Computed values

When orthorhombic CaO$_{3}$Sn$_{2}$ [No. 54] is calculated with r²SCAN+rVV10, the mean atomic volume is 21.3 A^3/atom.